Computed values

We ran HSE on CuSnBi (P63mc) (at 4 GPa) (remark: doubtful: it relaxed to a cell whose proportions differ from the given one's by over 8%; without LO-TO splitting) and found that its maximum zone-center phonon frequency (no LO-TO splitting) is 164 cm-1.

When H4NI phase III is calculated with r2SCAN+D3(BJ), the lowest zone-centre optic mode frequency (negative when imaginary) is 50.93 cm-1.